Simulation summary

| Compound | System | Functional | Remark | Result |
|---|---|---|---|---|
| interstitial O in amorphous Ga-Zn-O with an Ga/Zn atomic ratio of 2/1 | mean over sites | HSE06 + transition-state theory with r2SCAN prefactors | a learned potential made the glass; not checked against measurements; it may sooner change its charge at most sites; a lower hop is often missed | log10 k<sub>hop</sub>, O-O bond passing to a different O pair via the lowest barrier, k in s⁻¹, q = 0, 100 °C -5.7; log10 k<sub>hop</sub>, O-O bond passing to a different O pair via the lowest barrier, k in s⁻¹, q = 0, 250 °C -0.3; log10 k<sub>hop</sub>, O-O bond passing to a different O pair via the lowest barrier, k in s⁻¹, q = 0, 400 °C 2.6 |
| H_i in a-In-Ga-Zn-O (In:Ga:Zn = 3:1:1) | mean over sites | HSE06 (relaxed in HSE06) + transition-state theory with r2SCAN prefactors | a learned potential made the glass; not checked against measurements; in r2SCAN it would probably ionise first at some sites; leaves out hops that are too fast for the theory, which lowers the mean | common logarithm of the jump frequency in s⁻¹ for the lowest-barrier H migration step among metal cations, charge state -1, at 250 °C 5.7; common logarithm of the jump frequency in s⁻¹ for the lowest-barrier H migration step among metal cations, charge state -1, at 400 °C 7.3 |